RPBE on r2SCAN+rVV10 geometries predicts that a w-Al0.67Sc0.33N(0001) capacitor (Mo(110) electrodes, shorted, V = 0) (8 cation planes thick, ordered alloy with zigzag chains of the rarer cation, bcc Mo strained to fit the film, abrupt single-domain model, with 1/3 N removed for each outermost cation at its top interface, at the bottom electrode) (remark: the same calculation in r2SCAN+rVV10 missed its lab check; includes any change in the interface's bonding) has an electron barrier with polarization pointing away from the electrode minus that with it pointing toward the electrode of -0.37 eV.
RPBE on r2SCAN+rVV10 geometries gives a (001)-oriented tetragonal PbTiO3 film (P4mm) sandwiched between shorted oxygen-terminated IrO2(110) electrodes (11 cation planes thick, ending in TiO2, rutile IrO2 strained to fit the film, abrupt single-domain model) (remark: the same calculation in r2SCAN+rVV10 missed its lab check; an electrode reconstructed; a band edge is near the Fermi level in r2SCAN+rVV10, so carriers may spill into the film; includes any change in the interface's bonding) an electron barrier with polarization pointing away from the electrode minus that with it pointing toward the electrode of 0.48 eV.
PBEsol with a finer k-mesh on r2SCAN+rVV10 geometries gives a shorted capacitor of wurtzite Al0.67Sc0.33N (0001) on Pt(111) and under Nb-ended NbN(111) (8 cation planes thick, ordered alloy with zigzag chains of the rarer cation, fcc Pt and rock-salt NbN strained to fit the film, abrupt single-domain model, at the bottom electrode) (remark: the same calculation in r2SCAN+rVV10 missed its lab check; the top electrode is strained by up to 5.0%; a band edge is near the Fermi level in r2SCAN+rVV10, so carriers may spill into the film; includes any change in the interface's bonding) an electron barrier with polarization pointing away from the electrode minus that with it pointing toward the electrode of -0.61 eV.
PBEsol with a finer k-mesh on r2SCAN+rVV10 geometries gives (001)-oriented polar orthorhombic Hf0.5Zr0.5O2 (space group Pca2_1) between short-circuited (110)-oriented molybdenum electrodes (8 cation planes thick, ordered alloy, bcc Mo strained to fit the film, abrupt single-domain model, polarization counted from cubic fluorite, with 1/2 O removed and 1/2 N added for each outermost cation at its top interface, at the bottom electrode) (remark: the same calculation in r2SCAN+rVV10 missed its lab check; includes any change in the interface's bonding) an electron barrier with polarization pointing away from the electrode minus that with it pointing toward the electrode of 0.04 eV.
LDA on r2SCAN+rVV10 geometries predicts that (001)-oriented polar orthorhombic HfO2 (space group Pca2_1) between short-circuited (110)-oriented molybdenum electrodes (8 cation planes thick, bcc Mo strained to fit the film, abrupt single-domain model, polarization counted from cubic fluorite, with 1/2 O added and 1/2 H added for each outermost cation at its top interface, at the top electrode) (remark: the same calculation in r2SCAN+rVV10 missed its lab check; includes any change in the interface's bonding) has an electron barrier with polarization pointing away from the electrode minus that with it pointing toward the electrode of 0.14 eV.
LDA on r2SCAN+rVV10 geometries predicts that the TiN/AlN/TiN stack in short circuit ((0001)-oriented wurtzite film, Ti-terminated (111) electrodes) (8 cation planes thick, rock-salt TiN strained to fit the film, abrupt single-domain model, with 2/3 N added for each outermost cation at its top interface, at the top electrode) (remark: the same calculation in r2SCAN+rVV10 missed its lab check; an electrode reconstructed; includes any change in the interface's bonding) has an electron barrier with polarization pointing away from the electrode minus that with it pointing toward the electrode of 0.11 eV.
spin-polarized r2SCAN+rVV10 on geometries relaxed without spin gives a shorted FeCAP made of (001)-oriented Pca21 Hf0.5Zr0.5O2 and (111)-oriented, titanium-terminated TiN electrodes (8 cation planes thick, ordered alloy, rock-salt TiN strained to fit the film, abrupt single-domain model, polarization counted from cubic fluorite, with 1/2 O added for each outermost cation at its top interface, at the top electrode) (remark: the same calculation in r2SCAN+rVV10 missed its lab check; electrons in the film probably pin an interface's barrier; includes any change in the interface's bonding) an electron barrier with polarization pointing away from the electrode minus that with it pointing toward the electrode of 0.25 eV.
r2SCAN+rVV10 gives a shorted FeCAP made of (001)-oriented Pca21 Hf0.5Zr0.5O2 and (111)-oriented, tantalum-terminated TaN electrodes (8 cation planes thick, ordered alloy, rock-salt TaN strained to fit the film, abrupt single-domain model, polarization counted from cubic fluorite, with 1/2 N added for each outermost cation at its top interface, at the bottom electrode) (remark: this method missed its lab check; an electrode reconstructed; includes any change in the interface's bonding) an electron barrier with polarization pointing away from the electrode minus that with it pointing toward the electrode of -0.76 eV and an effective screening length of -0.057 angstrom.
RPBE on r2SCAN+rVV10 geometries predicts that a shorted capacitor of polar (Pca21) ZrO2 (001) between SrO-ended SrVO3(001) electrodes (8 cation planes thick, cubic perovskite SrVO3 strained to fit the film, abrupt single-domain model, polarization counted from cubic fluorite) (remark: the same calculation in r2SCAN+rVV10 missed its lab check; the electrode is strained by up to 6.3%; sensitive to spin; includes any change in the interface's bonding) has an electron barrier with polarization pointing away from the electrode minus that with it pointing toward the electrode of -0.60 eV.
LDA on r2SCAN+rVV10 geometries gives ferroelectric orthorhombic (Pca2_1) Hf0.5Zr0.5O2(001) sandwiched between short-circuited W(001) electrodes (8 cation planes thick, ordered alloy, bcc W strained to fit the film, abrupt single-domain model, polarization counted from cubic fluorite) (remark: the same calculation in r2SCAN+rVV10 missed its lab check; the electrode is strained by up to 5.2%; includes any change in the interface's bonding) an electron barrier with polarization pointing away from the electrode minus that with it pointing toward the electrode of -0.29 eV.
PBEsol with a finer k-mesh on r2SCAN+rVV10 geometries gives a shorted capacitor of wurtzite ZnO (0001) between Zr(0001) electrodes (8 cation planes thick, hcp Zr strained to fit the film, single domain) (remark: the same calculation in r2SCAN+rVV10 missed its lab check; an interface reacted; sensitive to the k-mesh; a band edge is near the Fermi level in r2SCAN+rVV10, so carriers may spill into the film; includes any change in the interface's bonding) an electron barrier with polarization pointing away from the electrode minus that with it pointing toward the electrode of -0.05 eV.
TASK on r2SCAN+rVV10 geometries predicts that a shorted FeCAP made of (001)-oriented Pca21 Hf0.5Zr0.5O2 and (0001)-oriented, boron-terminated TiB2 electrodes (8 cation planes thick, ordered alloy, AlB2-type TiB2 strained to fit the film, abrupt single-domain model, polarization counted from cubic fluorite) (remark: the same calculation in r2SCAN+rVV10 missed its lab check; includes any change in the interface's bonding) has an electron barrier with polarization pointing away from the electrode minus that with it pointing toward the electrode of -1.11 eV.
PBEsol with a finer k-mesh on r2SCAN+rVV10 geometries gives a shorted capacitor of polar (Pca21) Hf0.5Zr0.5O2 (001) between N-ended ZrN(111) electrodes (8 cation planes thick, ordered alloy, rock-salt ZrN strained to fit the film, abrupt single-domain model, polarization counted from cubic fluorite) (remark: the same calculation in r2SCAN+rVV10 missed its lab check; the electrode is strained by up to 6.7%; an electrode reconstructed; includes any change in the interface's bonding) an electron barrier with polarization pointing away from the electrode minus that with it pointing toward the electrode of -0.48 eV.
TASK on r2SCAN+rVV10 geometries gives a w-AlN(0001) capacitor (Pt(111) electrodes, shorted, V = 0) (8 cation planes thick, fcc Pt strained to fit the film, abrupt single-domain model, with 1/3 N removed for each outermost cation at its top interface, at the bottom electrode) (remark: the same calculation in r2SCAN+rVV10 missed its lab check; an electrode reconstructed; includes any change in the interface's bonding) an electron barrier with polarization pointing away from the electrode minus that with it pointing toward the electrode of -0.01 eV.
spin-polarized r2SCAN+rVV10 on geometries relaxed without spin gives a shorted FeCAP made of (001)-oriented Pca21 HfO2 and (111)-oriented, nitrogen-terminated VN electrodes (8 cation planes thick, rock-salt VN strained to fit the film, abrupt single-domain model, polarization counted from cubic fluorite) (remark: the same calculation in r2SCAN+rVV10 missed its lab check; an electrode reconstructed; includes any change in the interface's bonding) an electron barrier with polarization pointing away from the electrode minus that with it pointing toward the electrode of -2.06 eV.
r2SCAN+rVV10 predicts that a shorted capacitor of polar (Pca21) HfO2 (111) between V(111) electrodes (6 cation planes thick, bcc V strained to fit the film, abrupt single-domain model, polarization counted from cubic fluorite) (remark: this method missed its lab check; an electrode reconstructed; includes any change in the interface's bonding) has an electron barrier with polarization pointing away from the electrode minus that with it pointing toward the electrode of -0.18 eV and an effective screening length of -0.024 angstrom.
PBEsol with a finer k-mesh on r2SCAN+rVV10 geometries gives a shorted capacitor of polar (Pca21) ZrO2 (001) between N-ended VN(111) electrodes (8 cation planes thick, rock-salt VN strained to fit the film, abrupt single-domain model, polarization counted from cubic fluorite) (remark: the same calculation in r2SCAN+rVV10 missed its lab check; the electrode is strained by up to 5.0%; an electrode reconstructed; includes any change in the interface's bonding) an electron barrier with polarization pointing away from the electrode minus that with it pointing toward the electrode of -0.84 eV.
RPBE on r2SCAN+rVV10 geometries gives ferroelectric orthorhombic (Pca2_1) Hf0.5Zr0.5O2(111) sandwiched between short-circuited Rh(111) electrodes (6 cation planes thick, ordered alloy, fcc Rh strained to fit the film, abrupt single-domain model, polarization counted from cubic fluorite, with 1/2 F added for each outermost cation at its top interface, at the bottom electrode) (remark: the same calculation in r2SCAN+rVV10 missed its lab check; rough, as the potential in the film isn't linear; includes any change in the interface's bonding) an electron barrier with polarization pointing away from the electrode minus that with it pointing toward the electrode of 0.04 eV.
LDA on r2SCAN+rVV10 geometries gives a shorted capacitor of polar (Pca21) HfO2 (111) between Ru(0001) electrodes (6 cation planes thick, hcp Ru strained to fit the film, abrupt single-domain model, polarization counted from cubic fluorite, with 1/2 F added for each outermost cation at its top interface, at the top electrode) (remark: the same calculation in r2SCAN+rVV10 missed its lab check; includes any change in the interface's bonding) an electron barrier with polarization pointing away from the electrode minus that with it pointing toward the electrode of 0.32 eV.
PBEsol with a finer k-mesh on r2SCAN+rVV10 geometries gives the HfN/Al0.75Y0.25N/HfN stack in short circuit ((0001)-oriented wurtzite film, Hf-terminated (111) electrodes) (8 cation planes thick, ordered alloy with zigzag chains of the rarer cation, rock-salt HfN strained to fit the film, abrupt single-domain model) (remark: the same calculation in r2SCAN+rVV10 missed its lab check; includes any change in the interface's bonding) an electron barrier with polarization pointing away from the electrode minus that with it pointing toward the electrode of -0.48 eV.
PBEsol on r2SCAN+rVV10 geometries gives (111)-oriented polar orthorhombic Hf0.5Zr0.5O2 (space group Pca2_1) between short-circuited (0001)-oriented ruthenium electrodes (6 cation planes thick, ordered alloy, hcp Ru strained to fit the film, abrupt single-domain model, polarization counted from cubic fluorite, with Ta in place of the metal of the electrode's first plane at its top interface, at the top electrode) (remark: the same calculation in r2SCAN+rVV10 missed its lab check; an electrode reconstructed; includes any change in the interface's bonding) an electron barrier with polarization pointing away from the electrode minus that with it pointing toward the electrode of 0.03 eV.
PBEsol on r2SCAN+rVV10 geometries gives an IrAl(110)/FE-HfO2(001) (Pca2_1)/IrAl(110) junction at zero bias (short circuit) (8 cation planes thick, CsCl-type IrAl strained to fit the film, abrupt single-domain model, polarization counted from cubic fluorite) (remark: the same calculation in r2SCAN+rVV10 missed its lab check; sensitive to the k-mesh; includes any change in the interface's bonding) an electron barrier with polarization pointing away from the electrode minus that with it pointing toward the electrode of -0.27 eV.
r2SCAN+rVV10 gives a shorted FeCAP made of (001)-oriented Pca21 Hf0.5Zr0.5O2 and (100)-oriented, oxygen-terminated RuO2 electrodes (8 cation planes thick, ordered alloy, rutile RuO2 strained to fit the film, abrupt single-domain model, polarization counted from cubic fluorite, with 1/2 O added for each outermost cation at its top interface, at the bottom electrode) (remark: this method missed its lab check; sensitive to spin; includes any change in the interface's bonding) an electron barrier with polarization pointing away from the electrode minus that with it pointing toward the electrode of 1.40 eV and an effective screening length of 0.146 angstrom.
RPBE on r2SCAN+rVV10 geometries predicts that an MFM capacitor at 0 V (ferroelectric: Pca21 Hf0.5Zr0.5O2 (001), both electrodes: Si-terminated CoSi2 (001)) (8 cation planes thick, ordered alloy, fluorite-type CoSi2 strained to fit the film, abrupt single-domain model, polarization counted from cubic fluorite, with 1 O added for each outermost cation at its top interface, at the bottom electrode) (remark: the same calculation in r2SCAN+rVV10 missed its lab check; the electrode is strained by up to 5.1%; an electrode reconstructed; includes any change in the interface's bonding) has an electron barrier with polarization pointing away from the electrode minus that with it pointing toward the electrode of -0.03 eV.